With HSE06, we obtain for a vacant As lattice site in AlAs (charge +1) (remark: a lower structure may have been missed; this charge state may not be the stable one) a d(vac–Al) for the 4 Al atoms closest to the vacancy of 2.41 angstrom.